Simulation summary

wurtzite CdS, uniaxially strained by -2.4% along [0001] by PBEsol => energy difference ΔE with respect to the unstrained lattice 2.837 meV atom⁻¹, uniaxial normal stress (compression negative) -1.510 GPa
Co<sub>9</sub>Ag<sub>2</sub>Cu (Pm, #6), +1.5% shear deformation between [100] and [010] by EAM (force field) => energy difference ΔE with respect to the unstrained lattice 0.499 meV atom⁻¹, shearing stress 0.864 GPa
orthorhombic SiSe<sub>2</sub>, -0.5% (100) biaxial strain by SevenNet-0+D3(BJ) (machine-learned potential) (remark: doubtful: it relaxed to a cell whose proportions differ from the given one's by over 8%) => energy difference ΔE with respect to the unstrained lattice 0.157 meV atom⁻¹, avg. in-plane stress (+ = tension) -0.188 GPa
Hg4Zn4S7Se (P3m1), -3% uniaxial strain along [0001] by HSE06 (remark: doubtful: it includes the strain energy of another functional's geometry) => energy difference ΔE with respect to the unstrained lattice 1.798 meV atom⁻¹
HfSnS4 (P-3m1), +2.4% biaxial strain in the (0001) plane by PBE+D3(BJ) => energy difference ΔE with respect to the unstrained lattice 12.05 meV atom⁻¹, avg. in-plane stress (+ = tension) 3.496 GPa
CoPd (P-6m2, #187), uniaxially strained by +0.75% along [0001] by MACE-MPA-0 (machine-learned potential) => energy difference ΔE with respect to the unstrained lattice 0.651 meV atom⁻¹, uniaxial normal stress (compression negative) 2.060 GPa
4H-Ge, +1.2% (0001) biaxial strain by PBE => energy difference ΔE with respect to the unstrained lattice 2.806 meV atom⁻¹, avg. in-plane stress (+ = tension) 1.593 GPa
Hf<sub>2</sub>Zr<sub>3</sub>O<sub>10</sub> (I4/mmm, #139), +3% biaxial strain parallel to (001), zero out-of-plane strain by MACE-MPA-0 (machine-learned potential) => energy difference ΔE with respect to the unstrained lattice 36.75 meV atom⁻¹, avg. in-plane stress (+ = tension) 16.54 GPa
SnGeO4 (Cmmm), +3% biaxial strain in the (010) plane, other dimensions held by CHGNet 0.3.0 (machine-learned potential) => energy difference ΔE with respect to the unstrained lattice 29.19 meV atom⁻¹, avg. in-plane stress (+ = tension) 12.51 GPa
MgZnAl<sub>4</sub>O<sub>8</sub> (Cm, #8), +0.75% (001) biaxial strain by r2SCAN => energy difference ΔE with respect to the unstrained lattice 0.889 meV atom⁻¹, avg. in-plane stress (+ = tension) 2.204 GPa
orthorhombic perovskite BaTiO<sub>3</sub>, -4.5% (010) biaxial strain by MACE-MPA-0 (machine-learned potential) => energy difference ΔE with respect to the unstrained lattice 58.18 meV atom⁻¹, avg. in-plane stress (+ = tension) -17.10 GPa
Li2TaNbO6 (R-3), +1% uniaxial strain along [11-20], other dimensions held by MACE-MPA-0 (machine-learned potential) => energy difference ΔE with respect to the unstrained lattice 0.905 meV atom⁻¹, uniaxial normal stress (compression negative) 2.616 GPa
SiGe (Pmma, #51), -3% biaxial strain parallel to (100), zero out-of-plane strain by PET-OMAD-S (machine-learned potential) => energy difference ΔE with respect to the unstrained lattice 23.88 meV atom⁻¹, avg. in-plane stress (+ = tension) -6.343 GPa
TaNb<sub>3</sub>As<sub>2</sub>P<sub>2</sub> (Cm, #8), +2.25% (010) biaxial strain by PET-OMat-S (machine-learned potential) => energy difference ΔE with respect to the unstrained lattice 13.62 meV atom⁻¹, avg. in-plane stress (+ = tension) 5.571 GPa
HfTiSi<sub>4</sub> (Amm2, #38), -1.5% strain along the [001] axis, no transverse cell relaxation by PET-MAD-S 1.6 (machine-learned potential) => energy difference ΔE with respect to the unstrained lattice 2.137 meV atom⁻¹, uniaxial normal stress (compression negative) -3.096 GPa
Ga<sub>2</sub>AlN<sub>3</sub> (P3m1, #156), +2.4% biaxial strain parallel to (10-10), zero out-of-plane strain by PET-OMAD-S (machine-learned potential) => energy difference ΔE with respect to the unstrained lattice 16.87 meV atom⁻¹, avg. in-plane stress (+ = tension) 9.655 GPa
ScBa<sub>2</sub>NbO<sub>6</sub> (P4/mmm, #123), -0.8% (001) biaxial strain by r2SCAN => energy difference ΔE with respect to the unstrained lattice 2.288 meV atom⁻¹, avg. in-plane stress (+ = tension) -2.938 GPa
GeBiSbTe4 (No. 160), biaxially strained by -0.5% in the (0001) plane by LDA => energy difference ΔE with respect to the unstrained lattice 0.377 meV atom⁻¹, avg. in-plane stress (+ = tension) -0.404 GPa
YbMg<sub>2</sub>Sb<sub>2</sub> (P-3m1, #164), +0.75% (0001) biaxial strain by PBEsol (remark: 4f levels left out) => energy difference ΔE with respect to the unstrained lattice 0.944 meV atom⁻¹, avg. in-plane stress (+ = tension) 0.736 GPa
Mg<sub>3</sub>ZnS<sub>3</sub>Se (Pmm2, #25), -3% biaxial strain parallel to (001), zero out-of-plane strain by PET-MAD-S 1.6 (machine-learned potential) => energy difference ΔE with respect to the unstrained lattice 17.15 meV atom⁻¹, avg. in-plane stress (+ = tension) -4.287 GPa
W<sub>2</sub>S<sub>3</sub>Se (Cm, #8), +1% (100) biaxial strain by PET-OMAD-S+D3(BJ) (machine-learned potential) => energy difference ΔE with respect to the unstrained lattice 3.188 meV atom⁻¹, avg. in-plane stress (+ = tension) 2.966 GPa
RuNiSnSi (Pmn2<sub>1</sub>, #31), +0.8% (100) biaxial strain by PBE (remark: doubtful) => energy difference ΔE with respect to the unstrained lattice 0.745 meV atom⁻¹
InGaP<sub>2</sub> (Cm, #8), +1.5% strain along the [100] axis, no transverse cell relaxation by PET-OMat-S (machine-learned potential) => energy difference ΔE with respect to the unstrained lattice 2.039 meV atom⁻¹, uniaxial normal stress (compression negative) 1.805 GPa
Ga<sub>7</sub>AlP<sub>3</sub>As<sub>5</sub> (Cm, #8), uniaxially strained by +1.5% along [001] by GFN1-xTB (tight binding) => energy difference ΔE with respect to the unstrained lattice 1.400 meV atom⁻¹, uniaxial normal stress (compression negative) 1.296 GPa